DFT results

formula & symmetry & method & result \\
\hline
Ca$_2$NbO$_4$ & I4/mmm, #139 & PBEsol+DMFT & largest lasting magnetic moment of any d shell in the paramagnetic regime 0.339 Bohr magnetons; largest instantaneous d-shell magnetic moment 1.490 Bohr magnetons; QP mass enhancement 1.355 \\
V$_3$NiO$_8$ & Cm, #8 & PBEsol+DMFT & largest lasting magnetic moment of any d shell in the paramagnetic regime 1.757 Bohr magnetons; largest instantaneous d-shell magnetic moment 1.833 Bohr magnetons \\